Simulation summary

1. cubic InP (space group F-43m), magnesium diffusing interstitially, path: the lowest for long-range travel, charge +2: PBEsol (remark: the same calculation in r2SCAN missed its lab check) ΔVm (> 0 if the migration barrier rises under compression) 2.1 Å³, rate of change of the diffusion barrier with equibiaxial tensile strain in the (001) plane -8 meV/%, min. dE_m/dε over orientations (uniaxial stress ∥ [110], tensile ε > 0) -15 meV/%, max. dE_m/dε over orientations (uniaxial stress ∥ [110], tensile ε > 0) 7 meV/%
2. c-In2O3, V_O-mediated S_O diffusion, path: the lowest for long-range travel, charge +2: r2SCAN (remark: a rival form or path lies close; not checked against measurements) ΔVm (> 0 if the migration barrier rises under compression) 8.4 Å³, minimum ∂Em/∂ε_biax over orientations, (001) plane, tensile strain positive -136 meV/%, strain derivative of the migration barrier for biaxial strain in the (001) plane (tensile positive), maximum over orientations -45 meV/%, min. dE_m/dε over orientations (uniaxial stress ∥ [110], tensile ε > 0) -113 meV/%, max. dE_m/dε over orientations (uniaxial stress ∥ [110], tensile ε > 0) 42 meV/%
3. o-HfO2 (space group Pca21), iron diffusing interstitially, path: the lowest for long-range travel along one line, charge +3: r2SCAN (remark: a change of spin could lower the barrier; a rival form or path lies close; not checked against measurements) ΔVm (> 0 if the migration barrier rises under compression) -2.7 Å³
4. alpha-GaN, V_N-mediated As_N diffusion, path: the lowest for long-range travel, charge +1: r2SCAN (remark: a rival form or path lies close; not checked against measurements) ΔVm (> 0 if the migration barrier rises under compression) 4.2 Å³, rate of change of the diffusion barrier with equibiaxial tensile strain in the (001) plane -88 meV/%, min. dE_m/dε over orientations (uniaxial stress ∥ [100], tensile ε > 0) -89 meV/%, max. dE_m/dε over orientations (uniaxial stress ∥ [100], tensile ε > 0) 67 meV/%
5. body-centered cubic Nb, V_Nb-mediated Mn_Nb diffusion, path: the lowest for long-range travel: PBEsol (remark: an unconfirmed saddle; this method missed its lab check) ΔVm (> 0 if the migration barrier rises under compression) 4.2 Å³
6. monoclinic ZrHfO4 (space group Pc), iron diffusing interstitially, an ordered alloy, path: the lowest for long-range travel along one line, charge +3: r2SCAN (remark: a change of spin could lower the barrier; a rival form or path lies close; not checked against measurements) ΔVm (> 0 if the migration barrier rises under compression) -2.6 Å³
7. β-Si3N4, boron diffusing interstitially, path: the lowest for long-range travel along one line, charge -1: HSE06 (remark: a rival form or path lies close; not checked against measurements) ΔVm (> 0 if the migration barrier rises under compression) 4.4 Å³, rate of change of the diffusion barrier with equibiaxial tensile strain in the (001) plane -484 meV/%, min. dE_m/dε over orientations (uniaxial stress ∥ [100], tensile ε > 0) -237 meV/%, max. dE_m/dε over orientations (uniaxial stress ∥ [100], tensile ε > 0) -55 meV/%
8. θ-Al2O3, V_Al-mediated Mg_Al diffusion, path: the lowest for long-range travel along one line, charge -4: r2SCAN (remark: a rival form or path lies close; the pair may not be bound; not checked against measurements) ΔVm (> 0 if the migration barrier rises under compression) 9.0 Å³, rate of change of the diffusion barrier with equibiaxial tensile strain in the (001) plane -294 meV/%, dE_m/dε (uniaxial stress ∥ [100], tensile ε > 0) -11 meV/%